Simulation summary

alpha-cristobalite SiO2 (101) surface carrying 4.9 × 10¹⁴ single silanols/cm², band of the O-H stretch of OH bonded to Hf (the 3rd highest in wavenumber of 3 such; one mode per cell) at the reacting site before the step Hf-O-H* + Hf(NMe2)4 → Hf-O-Hf(NMe2)3* + HNMe2 (earlier: HfCl4 binds at O-H and loses Cl as HCl, then H2O replaces the grafted group's Cl with OH, releasing HCl (three times)), cell area 1.6 nm²
functional: rev-vdW-DF2
remark: not checked against measurements
out-of-plane IR intensity per cell: 19 km/mol